First-principles data

optB88-vdW//r²SCAN+rVV10 run on OH-terminated amorphous SiO2 (4.1 OH nm⁻²), HfCl4 adsorbed on a full inhibitor layer of methanesulfonic acid (bound by MeSO3H + OH* → CH3SO3* + H2O; 3.4 per nm²), less one molecule per cell,, 1.45 nm² cell (remark: not checked against measurements; one patch of a glass that a learned potential made; the slab has a lower form) finished: molecular adsorption energy (negative if bound) = -1.16 eV